Relaxed structures from a DFT study of a regular Si atom (as a self-trapping site) near the interface of La-doped HfO2/SiO2 on Si(001)

They can include metastable forms and reference structures, such as a clean host or a free molecule. Learned potentials proposed many of the starting structures, and made any amorphous part.

A periodic cell (H4Hf29La4O128Si122), relaxed in r2SCAN:
287
Lattice="10.8885 0 0 0 10.8885 0 -0.2157 0.2866 38.3443" pbc="T T T"
Si 7.366 1.502 0.137
Si 6.438 6.612 0.324
Si 3.567 9.486 0.305
Si 1.65 7.023 0.443
Si 9.258 3.978 0.468
Si 4.312 4.354 0.506
Si 9.968 10.048 0.501
Si 0.705 0.969 0.611
Si 5.545 2.635 1.493
Si 5.333 8.336 1.522
Si 8.022 5.52 1.705
Si 0.005 8.219 1.654
Si 2.514 0.049 1.786
Si 8.265 0.101 1.792
Si 10.771 2.793 1.815
Si 2.784 5.534 1.84
Si 4.051 1.434 2.938
Si 6.735 4.071 3.038
Si 9.455 6.893 2.988
Si 6.743 9.613 2.957
Si 1.327 4.162 3.075
Si 4.09 6.993 3.1
Si 9.454 1.5 3.243
Si 1.267 9.546 3.175
Si 5.381 0.079 4.348
Si 2.713 2.789 4.382
Si 5.412 5.52 4.387
Si 10.821 5.543 4.386
Si 8.1 8.254 4.357
Si 10.827 0.075 4.5
Si 8.065 2.837 4.524
Si 2.683 8.248 4.498
Si 1.351 1.443 5.794
Si 6.699 1.428 5.796
Si 4.027 4.181 5.755
Si 9.481 4.206 5.8
Si 1.291 6.874 5.796
Si 6.784 6.875 5.757
Si 4.056 9.638 5.79
Si 9.435 9.597 5.784
Si 8.092 0.074 7.135
Si -0.04 2.823 7.127
Si 5.363 2.822 7.142
Si 2.664 5.514 7.136
Si 5.415 8.247 7.119
Si 10.824 8.261 7.14
Si 2.7 0.093 7.168
Si 8.135 5.556 7.167
Si 4.023 1.474 8.533
Si 9.465 1.451 8.474
Si 1.31 4.169 8.508
Si 6.75 4.175 8.496
Si 4.036 6.893 8.479
Si 9.487 6.92 8.527
Si 1.314 9.615 8.508
Si 6.757 9.611 8.509
Si -0.032 0.133 9.845
Si 5.413 0.111 9.855
Si 2.642 2.813 9.888
Si 8.087 2.785 9.852
Si 5.393 5.545 9.856
Si -0.025 5.558 9.858
Si 2.679 8.235 9.863
Si 8.125 8.276 9.88
Si 9.489 4.158 11.138
Si 4.015 4.181 11.208
Si 6.759 6.905 11.224
Si 4.048 9.637 11.18
Si 9.497 9.678 11.193
Si 1.295 1.471 11.285
Si 6.72 1.46 11.285
Si 1.341 6.875 11.27
Si 8.137 5.47 12.494
Si -0.012 8.338 12.532
Si 8.156 0.12 12.601
Si 5.278 2.818 12.629
Si 10.794 2.885 12.607
Si 5.397 8.306 12.556
Si 2.722 10.976 12.579
Si 2.694 5.47 12.653
Si 9.523 6.88 13.752
Si 6.721 4.181 13.883
Si 4.062 6.926 13.915
Si 6.778 9.65 13.937
Si 9.451 1.538 13.995
Si 1.37 9.653 13.951
Si 3.918 1.467 14.095
Si 1.312 4.108 14.09
Si 0.329 0.503 15.109
Si 7.941 7.946 15.073
Si 5.658 5.801 15.195
Si 0.26 5.919 15.151
Si 5.624 0.335 15.266
Si 7.782 2.647 15.296
Si 2.563 8.089 15.291
Si 1.995 2.21 15.439
O 6.824 6.889 15.646
O 6.715 1.477 15.737
O 1.389 6.997 15.666
H 5.072 5.22 16.43
O 8.848 8.416 16.355
H 10.786 10.924 16.442
O 10.409 5.5 16.544
O 5.051 10.513 16.598
O 8.2 3.455 16.66
O 3.297 8.553 16.679
O 2.023 2.379 17.113
Si 3.896 9.833 17.516
O 2.622 10.831 17.631
Si 8.839 8.364 17.949
Si 10.426 5.678 18.124
Si 8.089 4.009 18.166
Si 1.914 1.229 18.296
O 7.219 5.375 18.314
O 9.382 9.783 18.434
O 7.359 8.03 18.506
O 0.359 0.826 18.631
O 9.796 7.144 18.566
O 9.566 4.44 18.696
O 1.005 5.649 18.787
O 4.518 9.542 18.952
O 7.444 2.87 19.082
O 5.165 6.658 19.203
Si 6.797 6.668 19.195
Si 10.264 10.709 19.428
O 2.589 1.633 19.712
O 5.591 1.126 19.868
O 3.078 4.521 19.986
Si 1.935 5.676 20.084
O 2.743 7.088 20.177
Si 6.494 2.349 20.272
O 0.237 9.583 20.271
O 9.297 0.612 20.416
Si 4.323 7.12 20.488
O 5.594 3.717 20.691
O 7.281 6.687 20.747
Hf 4.67 10.469 20.786
O 2.759 9.898 20.947
Si 4.157 4.288 21.175
O 0.593 3.04 21.264
O 4.985 8.347 21.272
O 1.037 5.575 21.443
La 9.935 7.41 21.431
O 9.488 4.967 21.537
Si 1.299 9.811 21.519
O 7.402 2.161 21.607
Hf 2.164 1.897 21.654
O 4.538 5.855 21.677
O 8.514 9.158 21.717
Si 0.016 4.337 21.981
Hf 8.282 0.303 22.072
O 6.309 10.382 22.105
O 0.962 0.351 22.248
O 3.939 0.908 22.253
O 3.463 3.479 22.352
La 7.396 4.59 22.419
Hf 6.781 8.359 22.399
O 0.936 8.61 22.49
O 7.676 6.746 23.225
O 9.512 0.597 23.541
O -0.088 4.062 23.56
O 2.55 6.926 23.688
O 10.144 7.322 23.721
O 2.01 1.929 23.938
Hf 4.36 6.371 23.904
O 5.288 8.062 23.962
Hf 4.04 1.556 24.145
O 5.884 2.207 24.169
O 5.821 4.867 24.15
O 7.52 9.147 24.309
Hf 0.394 0.823 24.431
Hf 1.016 7.915 24.49
Hf 8.594 7.466 24.957
O 1.28 9.988 24.994
O 4.151 10.677 25.067
O 0.759 6.022 25.424
Hf 5.859 9.622 25.409
Hf 10.674 4.284 25.528
O 8.924 5.463 25.551
O 10.397 2.15 25.722
Hf 5.96 3.528 25.688
O 4.105 5.976 25.828
O 4.195 2.61 26.168
O 9.876 8.43 26.18
O 2.131 7.951 26.323
O 7.683 2.914 26.393
Hf 2.743 9.853 26.619
O 7.348 7.477 26.741
O 4.709 8.642 26.703
O 6.721 10.81 26.719
O 1.49 4.013 26.799
Hf 2.263 5.951 26.787
O 1.805 0.794 27.027
O 6.3 5.047 27.139
Hf 9.153 1.959 27.422
Hf 5.353 6.829 27.365
O 9.839 4.091 27.529
Hf 8.263 5.439 27.528
O 9.702 10.895 27.675
Hf 3.248 1.943 27.878
Hf 9.036 8.808 27.964
O 4.116 10.877 27.966
O 3.774 5.896 28.294
O 1.049 6.127 28.411
O 1.809 9.487 28.489
Hf 6.177 0.303 28.587
O 9.175 6.833 28.624
O -0.147 2.138 28.784
Hf 0.68 4.026 28.792
O 7.644 1.752 28.96
Hf 0.445 11.063 29.019
O 5.073 2.093 29.094
O 7.462 9.568 29.076
O 2.518 3.355 29.162
O 5.806 7.144 29.303
O 7.959 4.659 29.411
O 10.416 9.154 29.416
O 2.343 0.888 29.659
Hf 1.194 7.696 29.733
O 3.264 7.963 29.873
Hf 3.281 9.985 30.044
Hf 6.724 3.241 30.167
O 5.286 10.169 30.184
Hf 4.144 6.107 30.253
O 5.123 4.375 30.543
O -0.056 4.607 30.65
Hf 6.483 8.562 30.648
O 2.17 5.76 30.826
Hf 9.083 5.854 30.827
O 8.127 7.581 30.917
O 10.696 7.127 30.994
O -0.024 0.49 31.071
La 3.607 2.292 31.198
O 1.519 9.158 31.261
O 6.119 1.95 31.679
O 1.195 2.876 31.743
O 7.906 4.176 31.827
Si 1.354 4.645 31.79
O 5.14 7.367 31.765
La 9.806 8.996 31.918
O 3.384 10.808 31.929
Si 0.086 1.717 32.126
O 9.454 2.215 32.274
O 2.985 4.284 32.522
O 7.268 9.555 32.464
O 9.254 6.427 32.904
Si 8.531 3.292 33.049
O 0.707 5.219 33.146
Hf 2.31 9.613 33.12
Si 6.048 1.916 33.304
Si 4.673 7.375 33.336
O 3.138 7.853 33.402
O 0.567 1.242 33.628
O 4.834 2.986 33.641
O 5.787 0.412 33.833
Si 3.998 4.413 33.783
O 4.853 5.803 33.766
O 7.41 2.509 33.914
Si 10.171 5.535 33.857
O 0.301 9.658 33.884
Si 6.507 9.817 33.883
O 9.412 4.115 34.102
O 5.543 8.511 34.111
O 3.082 10.61 34.657
Si 0.06 11.041 34.753
O 9.441 0.52 35.224
O 3.236 4.431 35.176
O 7.428 9.855 35.229
O 10.499 6.145 35.309
Si 2.625 0.393 36.025
O 2.748 2.011 36.009
O 1.001 10.99 36.069
Si 8.275 10.813 36.226
Si 2.504 3.57 36.316
O 0.959 4.061 36.352
Si 0.102 5.412 36.661
O 7.285 0.981 37.011
O 3.478 10.661 37.267
H 6.861 7.42 37.433
O 9.086 9.972 37.359
O 9.701 5.006 37.527
O 0.968 6.506 37.456
H 0.854 1.799 37.639
O 3.191 3.929 37.712
O 8.041 3.124 38.196
O 5.108 5.762 38.194
O 2.428 8.485 38.23
